Calculated properties

Calculations on adsorbed cyclo[C(CH(CH3)2)CH2CH2CH(CH3)CHCH] on the Ru(10-15) surface with rev-vdW-DF2 yield a shortest adsorbate-to-substrate C–Ru bond distance of 2.14 angstrom and a max. C-C bond length (adsorbate) of 1.54 angstrom.